Calculated properties

r²SCAN predicts that BaMn2AsP (I4mm) has a net moment of 0.00 μB per atom.
r²SCAN gives CsUVO6 (P21/c) a net moment of 0.00 μB per atom.
r2SCAN+rVV10 predicts that C6 N6 Ni1 Pt1 (Fm-3m, #225) has a net moment of 0.00 μB per atom.
r2SCAN+rVV10 gives S4 Si1 Sr2 (P21, #4) a net moment of 0.00 μB per atom.
r²SCAN gives Sr3BeSiP4 (C2) a net moment of 0.00 μB per atom.
PBE gives Al1 Sc1 Ti2 (Cmcm, #63) a net moment of 0.18 μB per atom.
r²SCAN predicts that Co5 Ga4 Ge3 (R-3m, #166) has a net moment of 0.00 μB per atom.
r2SCAN+rVV10 gives tetragonal AgInS2 a net moment of 0.00 μB per atom.
r2SCAN+rVV10 gives Cs1 F2 La3 O4 (P-3m1, #164) a net moment of 0.00 μB per atom.
r²SCAN predicts that Al1 Be1 Ni1 (Pnma, #62) has a net moment of 0.00 μB per atom.
r²SCAN predicts that As1 N1 U1 (P4/nmm, #129) has a net moment of 0.33 μB per atom.
r²SCAN gives Ce1 Cu1 Li1 P2 (P3m1, #156) a net moment of 0.00 μB per atom.